DFT results

gas-phase reaction SnCpCl3 → SnCpCl2 + Cl / ωB97M(2)//PBE0-D3(BJ) / bond-breaking enthalpy at 298 K 359.8 kJ/mol
gas-phase reaction SbH2(NiPr2) → SbH2 + NiPr2 / ωB97M(2)//PBE0-D3(BJ) (remark: not checked against measurements) / bond-breaking enthalpy at 298 K 203.0 kJ/mol
gas-phase reaction BH2I → BHI + H / ωB97M-V//PBE0-D3(BJ) (remark: not checked against measurements) / bond-breaking enthalpy at 298 K 439.0 kJ/mol / reaction Gibbs free energy at 298 K and 1 bar 403 kJ/mol / reaction Gibbs free energy at 500 K and 1 bar 378 kJ/mol / reaction Gibbs free energy at 700 K and 1 bar 352 kJ/mol
gas-phase reaction ZnH(OMe) → Zn(OMe) + H / r2SCAN-D4//PBE0-D3(BJ) / bond-breaking enthalpy at 298 K 330.4 kJ/mol
gas-phase reaction W(CO)5(OH2) → W(CO)5 + H2O / ωB97M-V//PBE0-D3(BJ) (remark: this method missed its lab check) / bond-breaking enthalpy at 298 K 85.9 kJ/mol / reaction Gibbs free energy at 298 K and 1 bar 50 kJ/mol / reaction Gibbs free energy at 500 K and 1 bar 23 kJ/mol / reaction Gibbs free energy at 700 K and 1 bar -2 kJ/mol
the gas-phase reaction ZnMe(OCH2CF3) → ZnMe + OCH2CF3 / PBE0-D3(BJ) (remark: not checked against measurements) / bond-breaking enthalpy at 298 K 367.6 kJ/mol / reaction entropy at 298 K and 1 bar 155 J/(mol K)
gas-phase reaction SbCl2(OEt) → SbCl2 + OEt / ωB97M-V//PBE0-D3(BJ) (remark: not checked against measurements) / bond-breaking enthalpy at 298 K 298.9 kJ/mol / reaction Gibbs free energy at 298 K and 1 bar 243 kJ/mol / reaction Gibbs free energy at 500 K and 1 bar 204 kJ/mol / reaction Gibbs free energy at 700 K and 1 bar 165 kJ/mol
the gas-phase reaction SnH3Cl → SnH2Cl + H / CCSD(T)//PBE0-D3(BJ) / bond-breaking enthalpy at 298 K 314.4 kJ/mol
gas-phase reaction Mg(MeCp)2 → Mg(MeCp) + MeCp / CCSD(T)//PBE0-D3(BJ) (remark: not checked against measurements) / bond-breaking enthalpy at 298 K 333.4 kJ/mol
the gas-phase reaction SnCl3(OMe) → SnCl2(OMe) + Cl / ωB97M(2)//PBE0-D3(BJ) / bond-breaking enthalpy at 298 K 355.5 kJ/mol
the gas-phase reaction Nb(NtBu)Cl3 → Nb(NtBu)Cl2 + Cl / ωB97M(2)//PBE0-D3(BJ) (remark: not checked against measurements) / bond-breaking enthalpy at 298 K 446.3 kJ/mol
the gas-phase reaction TiCpEt3 → TiCpEt2 + Et / r2SCAN-D4//PBE0-D3(BJ) / bond-breaking enthalpy at 298 K 198.7 kJ/mol
gas-phase reaction InMe2(SMe) → InMe2 + SMe / PBE0-D3(BJ) (remark: not checked against measurements) / bond-breaking enthalpy at 298 K 297.9 kJ/mol / reaction entropy at 298 K and 1 bar 157 J/(mol K)
the gas-phase reaction TiF4(NHMe2) → TiF4 + HNMe2 / r2SCAN-D4//PBE0-D3(BJ) (remark: not checked against measurements) / bond-breaking enthalpy at 298 K 92.4 kJ/mol
gas-phase reaction SiCl3(O2CH) → SiCl3 + O2CH / PBE0-D3(BJ) (remark: not checked against measurements) / bond-breaking enthalpy at 298 K 452.2 kJ/mol / reaction entropy at 298 K and 1 bar 178 J/(mol K)
gas-phase reaction MgCpH → MgCp + H / CCSD(T)//PBE0-D3(BJ) (remark: not checked against measurements) / bond-breaking enthalpy at 298 K 297.8 kJ/mol